DFT results

gaseous Ni(PF3)2 / PBE0-D3(BJ) / Ni-P bond length (central atom to ligand): 2.036 angstrom / central Ni atomic charge from intrinsic atomic orbitals: -0.03 e / q$_{Bader}$(Ni), central atom: 0.06 e
gaseous Ni(PMe3)3 / PBE0-D3(BJ) / Ni-P bond length (central atom to ligand): 2.112 angstrom / central Ni atomic charge from intrinsic atomic orbitals: -0.01 e / q$_{Bader}$(Ni), central atom: -0.11 e
gaseous Ni(PH3)⁻, doublet, anion of: (phosphine)nickel / ωB97X-D3(BJ) / r(Ni-P): 2.707 angstrom
gaseous Ni(PH3), name: (phosphine)nickel / ωB97X-D3(BJ) / r(Ni-P): 2.003 angstrom